Computed values

Task: estimate the rev-vdW-DF2 result for the COH adsorbate on Mo(111).
Answer: closest C(ads)–Mo(surf) contact 2.10 Å, closest O(ads)–Mo(surf) contact 2.33 Å, internal C-O bond length of the adsorbate 1.43 Å and internal O-H bond length of the adsorbate 0.99 Å